compound, space group, system, method, calculated VBM–CBM gap [eV], expt.
alpha-PbO2-type GeO2, Pbcn, -, PBEsol, 1.5, "GeO2 (rutile, P42/mnm): band gap 4.68 eV"
orthorhombic SnSiO4, Pmn21, "+1.5% equibiaxial strain in (100), other strain components zero", LDA, 1.5, -